Calculated properties

## nickel monoaluminide (NiAl) (space group Pm-3m), uniaxial deformation normal to the (110) planes, Poisson effect suppressed
r²SCAN results
remark: not checked against measurements; in r2SCAN an instability sets in before the peak
ideal strength in uniaxial strain (first peak of the true stress): 30.5 GPa
engineering tensile strain at the peak stress: 21 %
ratio of the ideal strength to the longitudinal modulus: 0.094

## PtAl2 (space group Fm-3m), fluorite-type structure, in uniaxial strain normal to (111), lateral lattice held
r²SCAN results
remark: not checked against measurements
ideal strength in uniaxial strain (first peak of the true stress): 22.7 GPa
engineering tensile strain at the peak stress: 21 %
ratio of the ideal strength to the longitudinal modulus: 0.109